Formula & Space group & Case & Functional & Result \\
\hline
Cs(NH3)NH2 & Pnma & - & r2SCAN shifted to the HSE06 gap & photon energy hν at the 1 per micron onset of direct absorption 4.01 eV; calculated absorption onset energy minus bandgap 0.08 eV; photon energy hν at the 10 per micron onset of direct absorption 5.57 eV; direct optical absorption coefficient α at λ = 589 nm 0.00 per μm; ideal solar conversion efficiency of a 0.5 micron thick PV cell without phonon-assisted absorption 0.0 % \\
NbVW$_{4}$Mo$_{2}$ & P$\bar{4}$m2, no. 115 & - & r²SCAN & density of states at the Fermi energy including spin-orbit interaction 0.42 per eV per atom \\
FeV$_{3}$O$_{8}$ & P$\bar{1}$, no. 2 & - & r2SCAN+U & B/G 2.57; longitudinal elastic wave velocity (v$_{l}$) 7.82 km/s; speed of sound (transverse waves) 3.96 km/s; average sound speed v$_{avg}$ 4.44 km/s; Debye characteristic temperature 585 K; minimum lattice thermal conductivity κ$_{min}$ 1.7 W/(m·K) \\
C$_{11}$H$_{11}$N$_{3}$S$_{2}$ & P$\bar{1}$, no. 2 & - & r2SCAN+rVV10 & effective mass m$_{n}$* for electrons 14° away from the c axis 3.1 m_0; effective mass of electrons at an angle of 23° to the crystallographic a axis 6.2 m_0; m$_{e}$* at 11° from the (010) plane normal 20 m_0 \\
CaAg$_{3}$O(PO$_{4}$)$_{3}$ & P2$_{1}$/m, no. 11 & - & r²SCAN & D(E$_{F}$) 0.15 per eV per atom \\
SbNS & P21/c & - & r2SCAN+rVV10 & modulus of rigidity (G) 4.2 GPa; elastic modulus (E) 10.6 GPa; Poisson's coefficient ν 0.28; crystal density 3.06 g/cm^3; inverse volume compressibility 6.4 GPa; A^U 11 \\
CuAlAt4 & I-4 & - & r2SCAN+rVV10 shifted to the HSE06 gap & calculated absorption onset energy minus bandgap 0.04 eV; photon energy hν at the 10 per micron onset of direct absorption 3.38 eV; direct optical absorption coefficient α at λ = 589 nm 0.00 per μm; ideal solar conversion efficiency of a 0.5 micron thick PV cell without phonon-assisted absorption 9.4 % \\
La$_{2}$PdPt$_{3}$Sn$_{2}$ & P3m1, no. 156 & 119Sn Mössbauer parameters & r²SCAN & mean isomer shift δ with respect to CaSnO$_{3}$ or SnO$_{2}$ 1.59 mm/s \\
monoclinic Ca1 Na2 Pu1 Se4 & P2/m, No. 10 & - & r2SCAN+rVV10 & electron effective mass along the b axis 22 m_0; effective mass of electrons at an angle of 16° to the crystallographic a axis 29 m_0 \\
HfZrMoPd & P4mm, no. 99 & - & r²SCAN & n(Pd 4d) per atom summed over filled states 9.2; occupied Pd 4d band center relative to the Fermi level -3.83 eV \\
rock-salt AgCl & Fm-3m & - & r²SCAN & n(Ag 4d) per atom summed over filled states 9.9; centre of gravity of the occupied Ag 4d states with respect to the top of the valence band -2.14 eV; n(Cl 3p) per atom summed over filled states 5.6; centre of gravity of the occupied Cl 3p states with respect to the top of the valence band -3.36 eV \\
V$_{4}$MnRh$_{5}$ & P4/mmm, no. 123 & - & r²SCAN & mean atomic volume 13.7 Å³ per atom \\